First-principles data

compound	space group	theory	⟨d⟩ from the Cs site to its 6 NNs [Å]
BiCs2S3SeY	No. 6	r2SCAN	3.517
AcCs2LaSe4	No. 10	r2SCAN	3.677
Cl4CsIn2Tl	No. 10	r2SCAN	3.381
AuCl2CsIRb3	No. 6	r2SCAN	3.578